Computed values

When Zn2Sc2S5 (space group Cm, monoclinic) is calculated with r²SCAN+rVV10, the calculated min. direct gap is 1.94 eV.